DFT results

crystal	symmetry	system	theory	remark	result
In<sub>5</sub>N<sub>3</sub>As<sub>2</sub>	I4/mmm	at 6 GPa	r²SCAN	-	lattice parameter along the a axis 3.555 Å; c-axis lattice parameter 26.20 Å; density ρ 7.680 g/cm^3; mean NN distance 2.314 Å; minimum distance from N to its nearest neighbors 2.170 Å; longest N bond length in the first coordination shell 2.514 Å
ordered MgSn<sub>0.5</sub>Si<sub>0.5</sub>N<sub>2</sub>	I-4	-3% biaxial strain in the (001) plane	HSE	-	calculated direct gap E<sub>g</sub>,dir 3.802 eV
RhPdAs	P-62m	+1% uniaxial strain along [0001]	r²SCAN	-	avg. transverse strain ε<sub>T</sub> -0.327 %
AlB2-type ZrB<sub>2</sub>	-	-3% uniaxial strain along [1-100]	DFT-LDA	-	electronic density of states near the Fermi level (within about 0.2 eV) 0.095 states/eV per atom; strain energy 17.08 meV/atom; tension-positive uniaxial stress -18.47 GPa
CdSc<sub>2</sub>SnO<sub>6</sub>	R3	on the lattice of MgSc2SnO6	QSGW	-	calculated direct gap E<sub>g</sub>,dir 5.798 eV
Mn<sub>6</sub>Co<sub>7</sub>	R-3m	-	GGA-PBEsol	doubtful: the run may have ended in a false, metastable or unconverged electronic or spin state	V/N 11.2 Å³ per atom
CdSiF<sub>6</sub>	R-3	-	PET-MAD-S 1.6 (machine-learned potential)	-	G<sub>VRH</sub> 21.34 GPa; E<sub>Hill</sub> 50.81 GPa; elastic modulus C<sub>11</sub> 52.01 GPa; elastic modulus C<sub>12</sub> -2.85 GPa; elastic modulus C<sub>13</sub> 24.92 GPa; elastic modulus C<sub>33</sub> 73.33 GPa
Cu<sub>2</sub>MgCl<sub>4</sub>	Aem2	at 2 GPa	HSE	-	calculated direct gap E<sub>g</sub>,dir 3.021 eV